First-principles data

compound, symmetry, expt., method, ΔE_f [eV/atom]
Pb2Zr3Sc2B8, "P-6m2, no. 187", -, PBEsol, -0.85
Sc2Be3C3, P63/mcm, -, r2SCAN, -0.26
Sn2RhY3, "Pnma, no. 62", -, r2SCAN, -0.91
Zr3Hf2RbN6, "P-3m1, no. 164", -, r2SCAN, -1.73
GeF2, "P212121, no. 19", formation enthalpy = -157.35 kcal/mol (298 K), r2SCAN, -2.18
TaTi2P6TeO24, "R3, no. 146", -, r2SCANh, -2.52
Sc4SbSe2, "Cmcm, no. 63", -, r2SCAN, -1.37
AgTm6Te2, "P-62m, no. 189", -, r2SCAN, -0.71
Cd2HgTe2Se, "Cmc21, no. 36", -, r2SCAN+rVV10, -0.44
RuSrSb2, "Cmcm, no. 63", -, r2SCAN, -0.56
Ir2ScHo2Si3, "Cmcm, no. 63", -, r2SCAN, -1.10
MnN, P4/mmm, -, r2SCAN+U, -0.26